| compound | space group | case | functional | frequency below which heat is carried in 100 nm grains (50%) [cm-1] | frequency below which heat is carried in 100 nm grains (90%) [cm-1] |
|---|---|---|---|---|---|
| Al2MnSeS3 | P1, #1 | temperature: 600 K | r2SCAN meta-GGA | 56 | 124 |
| NaInO2 | R-3m | at 300 K | r2SCAN meta-GGA | 120 | 214 |
| BaCuO2 | Cmcm | at 300 K | r2SCAN meta-GGA | 73 | 248 |
| CaAlGeF | P4/nmm | at 600 K | r2SCAN meta-GGA | 96 | 278 |
| Zr5Ge4 | P41212, #92 | temperature: 300 K | r2SCAN meta-GGA | 68 | 175 |
| BiGeSbO6 | P-31c, #163 | temperature: 300 K | r2SCAN meta-GGA | 95 | 355 |
| zinc dioxide | Pa-3, #205 | temperature: 600 K | r2SCAN meta-GGA | 104 | 261 |
| TbNaSe2 | R-3m, #166 | temperature: 600 K | r2SCAN+rVV10 | 68 | 138 |
| SrBe3O4 | P-62c | at 600 K | r2SCAN meta-GGA | 336 | 637 |
| rhombohedral neodymium oxide fluoride | - | temperature: 300 K | r2SCAN meta-GGA | 99 | 213 |
| BiMg2BaSb | P3m1, #156 | temperature: 300 K | r2SCAN+rVV10 | 52 | 87 |
| Gadox (Gd2O2S) | - | temperature: 600 K | r2SCAN meta-GGA | 83 | 172 |
| yttrium ultraphosphate | C2/c, #15 | temperature: 300 K | r2SCAN meta-GGA | 50 | 249 |
| VMgSrF6 | P-31c, #163 | temperature: 300 K | r2SCAN+U | 64 | 166 |
| Al5AgS8 | F-43m, #216 | temperature: 600 K | r2SCAN meta-GGA | 82 | 243 |
| yttrium oxide fluoride | Pnma, #62 | temperature: 600 K | r2SCAN meta-GGA | 115 | 431 |
| calcium-ferrite-type CaGa2O4 | Pnma | at 600 K | r2SCAN meta-GGA | 110 | 276 |
| InNiLa3S7 | P63, #173 | temperature: 300 K | r2SCAN meta-GGA | 36 | 101 |
| LaZnInS3 | Pnma | at 300 K | r2SCAN meta-GGA | 42 | 150 |
| Sr2TiO9P2 | Cc, #9 | temperature: 600 K | r2SCAN meta-GGA | 97 | 727 |
| defect chalcopyrite mercury selenogallate | I-4, #82 | temperature: 300 K | r2SCAN+rVV10 | 34 | 87 |
| PbCa2Si3O9 | P-1, #2 | temperature: 600 K | r2SCAN meta-GGA | 54 | 434 |
| NbRhBa2O6 | Fm-3m, #225 | temperature: 300 K | r2SCAN meta-GGA | 128 | 316 |
| Ca4Al6O12Te | I-43m | at 300 K | r2SCAN meta-GGA | 104 | 413 |